ScBN2 (C2/m) was studied in r2SCAN+rVV10, where its avg. NN distance at the Sc site (3 neighbors) equals 2.229 Å.